Computed values

CuInP2S6-type monolayer CuInP2S6, under +4% biaxial strain, relaxed from a polar initial structure, polarization up by HSE06 on r2SCAN+rVV10 geometries (remark: not checked against measurements) -> out-of-plane 2D polarization (positive upward) 4.560 pC/m, change in electrostatic potential from the vacuum below to the vacuum above 0.515 V
CuInP2S6-type monolayer of CuInP2Se6, relaxed from a polar start, dipole pointing up by PBEsol in Quantum ESPRESSO on VASP's geometries (remark: not checked against measurements) -> out-of-plane 2D polarization (positive upward) 2.800 pC/m